HSE06 ΔSCF on r²SCAN+rVV10 geometries predicts that a surface Zr atom (bonded to 6 O, and to S of the adsorbate; 1.2 Å below the adsorbate-free surface's top heavy atom) beside reacted PhSH (split into C6H5S (on Zr) and H (on O)) on hydroxylated monoclinic ZrO2(-111) surface (4.5 bridging OH/nm²) (coverage 0.75 × 10¹⁴ cm⁻²) (remark: its lab check passed, but had no case like this; other products may be lower; less sure for a transition metal in a compound) has a Zr 3d5/2 core-level shift with respect to the substrate line of -0.02 eV.